At the r²SCAN on a learned potential's geometries level, a single B atom inserted into amorphous Ti60Ni40 (mean over cells) (remark: the chain of hops may not join up in DFT; a learned potential made the glass) shows a mean hop length along the easiest endless path of 1.8 Å.

According to r²SCAN on a learned potential's geometries, a single He atom inserted into amorphous Ti35Si22N43 (mean over cells) (remark: a learned potential made the glass) has a mean hop length along the easiest endless path of 2.1 Å.

At the r²SCAN on a learned potential's geometries level, a single B atom inserted into amorphous TiSi (mean over cells) (remark: the chain of hops may not join up in DFT; a learned potential made the glass) shows a mean hop length along the easiest endless path of 1.4 Å.